YRh₂Sn (space group I4/mmm), Al_Sn, 1 in 8
functional: DFT (r2SCAN)
cell length a: 4.500 Å
cell parameter along the c axis: 7.043 Å
⟨d⟩ from the doped site to its 14 NNs: 3.006 Å
lattice volume change on a per-atom basis: -0.938 %

Nb₂O₂F₃ (space group C2/c), Cl_O, 1 in 8
functional: DFT (r2SCAN)
cell length a: 13.08 Å
b: 5.302 Å
cell parameter along the c axis: 5.771 Å
⟨d⟩ from the doped site to its 3 NNs: 2.341 Å
lattice volume change on a per-atom basis: 4.103 %

SrMgSi (space group Pnma), Sc_Sr, 1 in 16
functional: DFT (r2SCAN)
cell length a: 7.740 Å
b: 4.564 Å
cell parameter along the c axis: 8.497 Å
⟨d⟩ from the doped site to its 16 NNs: 3.501 Å
lattice volume change on a per-atom basis: -1.417 %

Sc₅SiS₅ (space group C2/m), Y_Sc (site 1 of 3), 1 in 20
functional: DFT (r2SCAN)
cell length a: 11.83 Å
b: 5.274 Å
cell parameter along the c axis: 7.433 Å
⟨d⟩ from the doped site to its 6 NNs: 2.718 Å
lattice volume change on a per-atom basis: 1.195 %